At the a hydrogen-like model (on r²SCAN's band mass) level, the P(Si) defect in wurtzite silicon carbide (remark: a hydrogen-like estimate) shows a HSE06 donor charge transition level below the conduction band minimum of 0.05 eV and a min(E_T − E_V, E_C − E_T) for the deepest defect level in HSE06 of 0.05 eV.

According to HSE, PbMg15Nb32O96 (C2, No. 5) has a computed band gap E_g of 3.54 eV.